DFT results

H₂O adsorbed on the clean Cu(100) surface, molecularly adsorbed at 0.99 per nm² by rev-vdW-DF2 (remark: the same calculation in r2SCAN+rVV10 missed its lab check) -> adsorption energy, defined as E(adsorbate/surface) − E(surface) − E(free adsorbate) -0.36 eV
AlCl3 adsorbed on TiN(111), with a full layer of O in the places of the next N, and H on one O in three, coverage 1.08 per nm², intact by r²SCAN+rVV10 in VASP (remark: not checked against measurements; an idealized termination; counts from the monomer, though the vapour can be largely dimers) -> adsorption energy, defined as E(adsorbate/surface) − E(surface) − E(free adsorbate) -2.57 eV
TaCl₅ precursor or reactant on an unpassivated monoclinic HfO₂(1̄11) surface, molecularly adsorbed at 0.76 per nm² by HSE06-D3//r²SCAN+rVV10 (remark: not checked against measurements) -> adsorption energy, defined as E(adsorbate/surface) − E(surface) − E(free adsorbate) -3.79 eV
adsorbed Si₂H₆ on Si-terminated C54-TiSi₂(111) by rev-vdW-DF2 (remark: this method missed its lab check; some starts fell apart, so it may be short-lived) -> energy of adsorption (negative = exothermic) -0.58 eV, formation energy (reference species: SiH₄(g), H₂(g)) -0.47 eV
trimethyl(pyrrolidino)silane adsorbed on bare W(110), molecularly adsorbed at 0.88 per nm² by rev-vdW-DF2 (remark: the same calculation in r2SCAN+rVV10 missed its lab check) -> adsorption energy, defined as E(adsorbate/surface) − E(surface) − E(free adsorbate) -1.16 eV
adsorbed atomic Cl on Si-terminated NbSi₂(101̄2) by r²SCAN+rVV10//rev-vdW-DF2 (remark: the same calculation in rev-vdW-DF2 missed its lab check) -> energy of adsorption (negative = exothermic) -3.81 eV, formation energy (reference species: HCl(g), H₂(g)) -1.54 eV
Al(CH₃)F₂ adsorbate on the Al/Ni-terminated NiAl(110) facet by optB88-vdW//rev-vdW-DF2 (remark: the same calculation in rev-vdW-DF2 missed its lab check) -> energy of adsorption (negative = exothermic) -1.80 eV, ΔEf [Al(s), CH₄(g), HF(g), H₂(g) reference] -4.15 eV
cyclo[C(CHCH3)CHCHCHCH] adsorbed on Ir(111) by r²SCAN+rVV10//rev-vdW-DF2 (remark: the same calculation in rev-vdW-DF2 missed its lab check) -> energy of adsorption (negative = exothermic) -4.26 eV, formation energy (reference species: CH₄(g), H₂(g)) 5.09 eV
NbCl₅ adsorbed on the α-cristobalite SiO₂ (101) surface (4.9 single silanols nm⁻²), molecularly adsorbed at 0.61 per nm² by ωB97M-V//r²SCAN+rVV10 (remark: the same calculation in r2SCAN+rVV10 missed its lab check) -> adsorption energy, defined as E(adsorbate/surface) − E(surface) − E(free adsorbate) -1.11 eV
SiH2Cl2 adsorbed on Ni/Si-terminated NiSi(111) precovered with 0.6 iPr-dad per nm², 1.54 nm² cell, iPr-dad: 1,4-diisopropyl-1,4-diazabutadiene by optB88-vdW//rev-vdW-DF2 (remark: the same calculation in rev-vdW-DF2 missed its lab check on clean surfaces) -> energy of adsorption (negative = exothermic) -0.56 eV
CH₃C(CH₃)C(CH₃)CH₃ adsorbed on Ru/Si-terminated CsCl-type RuSi(110) by optB88-vdW//rev-vdW-DF2 (remark: the same calculation in rev-vdW-DF2 missed its lab check) -> energy of adsorption (negative = exothermic) -0.78 eV, formation energy (reference species: CH₄(g), H₂(g)) 3.68 eV
SiH₃(NiPr₂) adsorbate on a bare α-Al₂O₃(0001) slab, molecularly adsorbed at 0.73 per nm² by HSE06-D3//r²SCAN+rVV10 (remark: not checked against measurements; at best metastable, as a reacted form is lower in r2SCAN+rVV10) -> adsorption energy, defined as E(adsorbate/surface) − E(surface) − E(free adsorbate) -2.12 eV
Cu(hfac)2 adsorbed on Al-terminated θ-CuAl2(001) precovered with 2.7 CH3 per nm², 1.83 nm² cell, hfac: hexafluoroacetylacetonate by optB88-vdW//rev-vdW-DF2 (remark: the same calculation in rev-vdW-DF2 missed its lab check on clean surfaces; the surface itself rearranges; it may split as it lands) -> energy of adsorption (negative = exothermic) -6.61 eV, ΔE_ads relative to the clean surface (positive = weaker adsorption) -0.02 eV
β-Si₃N₄(0001) with 6.0 Cl and 6.0 NH per nm² and adsorbed H₂S, molecularly adsorbed at 0.67 per nm² by RPBE-D3//r²SCAN+rVV10 (remark: not checked against measurements) -> adsorption energy, defined as E(adsorbate/surface) − E(surface) − E(free adsorbate) -0.17 eV
SiH₂I₂/CoSi₂(111) adsorption system, bare substrate with Si-Co-Si trilayer termination, molecularly adsorbed at 0.91 per nm² by vdW-DF2 (remark: not checked against measurements; at best metastable, as a reacted form is lower in r2SCAN+rVV10) -> adsorption energy, defined as E(adsorbate/surface) − E(surface) − E(free adsorbate) -0.44 eV
adsorbed HCp on the (111) surface of Al₃Sc terminated by both aluminum and scandium by RPBE//rev-vdW-DF2 (remark: the same calculation in rev-vdW-DF2 missed its lab check) -> energy of adsorption (negative = exothermic) -0.12 eV, formation energy (reference species: CH₄(g), H₂(g)) 6.38 eV
NH3 adsorbed on Ru(0001) precovered with 2.9 tmm per nm², 1.02 nm² cell, tmm: trimethylenemethane by rev-vdW-DF2 (remark: this method missed its lab check on clean surfaces) -> energy of adsorption (negative = exothermic) -0.28 eV, ΔE_ads relative to the clean surface (positive = weaker adsorption) 0.91 eV
SiO adspecies on the Al termination of Al₃Ta(110) by optB88-vdW//rev-vdW-DF2 (remark: the same calculation in rev-vdW-DF2 missed its lab check) -> energy of adsorption (negative = exothermic) -2.13 eV, formation energy (gas-phase references: H₂O, SiH₄, H₂) -0.90 eV
hexafluoroacetylacetone (enol) adsorbed on fluorinated β-Ga2O3(010), with 2.9 terminal F and 8.7 bridging F per nm², molecularly adsorbed at 0.73 per nm² by r²SCAN+rVV10 (remark: not checked against measurements; the surface is metastable, as it has a lower form) -> adsorption energy, defined as E(adsorbate/surface) − E(surface) − E(free adsorbate) -1.54 eV
SiCl3CH3 adsorbed on Si-terminated IrSi(011) (axes b < a < c) by rev-vdW-DF2 (remark: this method missed its lab check) -> energy of adsorption (negative = exothermic) -0.48 eV, formation energy referenced to gas-phase CH₄, SiH₄, HCl and H₂ -2.86 eV
SiH2 adsorbed on bare RuAl(110), coverage 1.00 per nm², intact by r²SCAN+rVV10 (remark: this method missed its lab check; at best metastable, as a reacted form is lower in r2SCAN+rVV10) -> adsorption energy, defined as E(adsorbate/surface) − E(surface) − E(free adsorbate) -4.34 eV
Hf(NMe2)4 adsorbed on Si0.5Ge0.5(100)-(2×1), with one H on each dimer atom, coverage 0.82 per nm², intact by RPA+rSE@PBEsol//r²SCAN+rVV10 (remark: not checked against measurements; one random arrangement of the alloy) -> adsorption energy, defined as E(adsorbate/surface) − E(surface) − E(free adsorbate) -0.68 eV
atomic F adsorbed on Rh(111) precovered with 15.9 Si per nm², 1.01 nm² cell by rev-vdW-DF2 (remark: this method missed its lab check on clean surfaces) -> energy of adsorption (negative = exothermic) -4.71 eV, ΔE_ads relative to the clean surface (positive = weaker adsorption) -0.94 eV
(3-aminopropyl)triethoxysilane adsorbed on bare Mo(110), molecularly adsorbed at 0.65 per nm² by r²SCAN+rVV10 (remark: this method missed its lab check) -> adsorption energy, defined as E(adsorbate/surface) − E(surface) − E(free adsorbate) -2.80 eV
SiH2Cl2 adsorbed on fluorinated wurtzite ZnO(10-10), with 11.9 F per nm², coverage 0.75 per nm², intact by HSE06-D3//r²SCAN+rVV10 (remark: not checked against measurements; the surface is metastable, as it has a lower form; at best metastable, as a reacted form is lower in r2SCAN+rVV10) -> adsorption energy, defined as E(adsorbate/surface) − E(surface) − E(free adsorbate) -0.53 eV
BCl₃ on GaN(0001) where each top Ga atom carries either NH₂ (three in four) or NH₃ (one in four), molecularly adsorbed at 0.95 per nm² by r²SCAN+rVV10 (remark: not checked against measurements; the slab has an unscreened polarization field) -> adsorption energy, defined as E(adsorbate/surface) − E(surface) − E(free adsorbate) -0.99 eV
Ta(NMe2)5 adsorbed on bare rutile TiO2(110), molecularly adsorbed at 0.87 per nm² by HSE06-D3//r²SCAN+rVV10 (remark: not checked against measurements; the gap nearly closes, so it's sensitive to the cell and method; depends on the slab's thickness) -> adsorption energy, defined as E(adsorbate/surface) − E(surface) − E(free adsorbate) -1.45 eV
trimethylaluminum on Si(100)(2×1) with each dimer atom capped by one Cl, molecularly adsorbed at 0.85 per nm² by RPA+rSE@PBEsol//r²SCAN+rVV10 (remark: not checked against measurements; counts from the monomer, though the vapour can be largely dimers; at best metastable, as a reacted form is lower in r2SCAN+rVV10) -> adsorption energy, defined as E(adsorbate/surface) − E(surface) − E(free adsorbate) -0.38 eV
atomic Br adsorbed on Mo/N-terminated β-Mo2N(001) by r²SCAN+rVV10//rev-vdW-DF2 (remark: the same calculation in rev-vdW-DF2 missed its lab check) -> energy of adsorption (negative = exothermic) -4.15 eV, formation energy (reference species: HBr(g), H₂(g)) -2.46 eV
RhF5 adsorbed on Si-terminated MnP-type RhSi(011) (axes b < a < c) by rev-vdW-DF2 (remark: this method missed its lab check) -> energy of adsorption (negative = exothermic) -6.74 eV, formation energy referenced to solid Rh and gas-phase HF and H₂ -0.15 eV
O/m-ZrO₂(1̄11), hydroxylated, 4.5 bridging OH nm⁻², coverage of 0.75 nm⁻² by r²SCAN+rVV10 (remark: not checked against measurements; a bond of the surface opens) -> adsorption energy, defined as E(adsorbate/surface) − E(surface) − E(free adsorbate) -2.66 eV, E_ads (vs. ½ O₂) 0.18 eV
SiH₃(NiPr₂) on AlN(0001) where each top Al atom carries either NH₂ (three in four) or NH₃ (one in four), molecularly adsorbed at 1.00 per nm² by r²SCAN+rVV10 (remark: not checked against measurements; the slab has an unscreened polarization field) -> adsorption energy, defined as E(adsorbate/surface) − E(surface) − E(free adsorbate) -0.55 eV